{"formula": "Ti₂GaN MAX phase", "xc": "r2SCAN meta-GGA", "mean on site force constant (Ti) [N/m]": 246, "mean on site force constant (Ga) [N/m]": 101, "mean on site force constant (N) [N/m]": 261}
{"formula": "orthorhombic BaSrMgAs₂", "sg": "Cmc2₁, no. 36", "xc": "r2SCAN+rVV10", "mean on site force constant (Ba) [N/m]": 78, "mean on site force constant (Sr) [N/m]": 65, "mean on site force constant (Mg) [N/m]": 75, "mean on site force constant (As) [N/m]": 85}
{"formula": "cubic KEuIrH₆", "sg": "F4̄3m, no. 216", "xc": "r2SCAN meta-GGA", "mean on site force constant (K) [N/m]": 62, "mean on site force constant (Eu) [N/m]": 65, "mean on site force constant (Ir) [N/m]": 516, "mean on site force constant (H) [N/m]": 91}
{"formula": "hexagonal K₂CaSi₂O₅(CO₃)", "sg": "P6₃22, no. 182", "xc": "r2SCAN meta-GGA", "mean on site force constant (K) [N/m]": 47, "mean on site force constant (Ca) [N/m]": 128, "mean on site force constant (Si) [N/m]": 751, "mean on site force constant (C) [N/m]": 933, "mean on site force constant (O) [N/m]": 358}
{"formula": "Sr2CuO2Cl", "sg": "R-3m", "xc": "r2SCAN meta-GGA", "mean on site force constant (Sr) [N/m]": 117, "mean on site force constant (Cu) [N/m]": 208, "mean on site force constant (O) [N/m]": 174, "mean on site force constant (Cl) [N/m]": 44}
{"formula": "monoclinic YMoN₃", "sg": "C2/c, no. 15", "xc": "r2SCAN meta-GGA", "mean on site force constant (Y) [N/m]": 175, "mean on site force constant (Mo) [N/m]": 719, "mean on site force constant (N) [N/m]": 266}
{"formula": "rhombohedral barium cyanate", "sg": "R3̄c, no. 167", "xc": "r2SCAN meta-GGA", "mean on site force constant (Ba) [N/m]": 92, "mean on site force constant (C) [N/m]": 839, "mean on site force constant (O) [N/m]": 375, "mean on site force constant (N) [N/m]": 581}
{"formula": "triclinic AgRh₂F₁₂", "sg": "P1̄, no. 2", "xc": "r2SCAN+rVV10", "mean on site force constant (Ag) [N/m]": 165, "mean on site force constant (Rh) [N/m]": 840, "mean on site force constant (F) [N/m]": 153}
{"formula": "double perovskite Ba₂NiMoO₆", "sg": "Fm3̄m, no. 225", "xc": "r2SCAN+U", "mean on site force constant (Ba) [N/m]": 119, "mean on site force constant (Ni) [N/m]": 149, "mean on site force constant (Mo) [N/m]": 555, "mean on site force constant (O) [N/m]": 181}
{"formula": "cubic DyNiSb", "sg": "F4̄3m, no. 216", "xc": "r2SCAN meta-GGA", "mean on site force constant (Dy) [N/m]": 152, "mean on site force constant (Ni) [N/m]": 90, "mean on site force constant (Sb) [N/m]": 146}
{"formula": "triclinic CoCrV₄O₁₂", "sg": "P1, no. 1", "xc": "r2SCAN+U", "mean on site force constant (Co) [N/m]": 149, "mean on site force constant (Cr) [N/m]": 294, "mean on site force constant (V) [N/m]": 676, "mean on site force constant (O) [N/m]": 241}
{"formula": "orthorhombic SrCu₂GeSe₄", "sg": "Ama2, no. 40", "xc": "r2SCAN meta-GGA", "mean on site force constant (Sr) [N/m]": 52, "mean on site force constant (Cu) [N/m]": 59, "mean on site force constant (Ge) [N/m]": 201, "mean on site force constant (Se) [N/m]": 117}